Crystal, Space group, System, Method, Bulk modulus B [GPa]
Pb3CdSe4, "R-3m, rhombohedral", -, r2SCAN+rVV10, 59
CaB2O4, "I4/m, tetragonal", -, GGA-PBEsol, 67
YScTe, "P4/nmm, tetragonal", -, SG4, 75
Sr3Y4O9, R3, -, MACE-MPA-0 (machine-learned potential), 107
NaIn3P2Te2, "P-4m2, tetragonal", using the AgIn3P2Te2 cell parameters, SevenNet-l3i5 (machine-learned potential), 46
Hf5C4O, "R-3m, rhombohedral", -, SevenNet-l3i5 (machine-learned potential), 214
Co7Al, Fm-3m, -, PET-OMat-S (machine-learned potential), 150
Ta5W2, R-3m, -, PET-MAD-S 1.6 (machine-learned potential), 159
V3HfCN3, "P4/mmm, tetragonal", -, PET-OMat-S (machine-learned potential), 251
PdAl2, Fm-3m, -, GGA-PBEsol, 119
BaPdMnGa, R3m, -, SevenNet-0 (machine-learned potential), 48
CaFeF5, "Immm, orthorhombic", -, SevenNet-0 (machine-learned potential), 68
Ti3Se5, "C2/c, monoclinic", -, MACE-MPA-0 (machine-learned potential), 52
MgHg2ZnTe4, "P-4m2, tetragonal", -, PET-MAD-S 1.6+D3(BJ) (machine-learned potential), 43
WHf3S4Se4, "Cm, monoclinic", ordered Cm structure with 33% unlike-atom pairs, PET-MAD-S 1.6 (machine-learned potential), 47
LaRuC2, "Amm2, orthorhombic", -, PET-OMAD-S (machine-learned potential), 148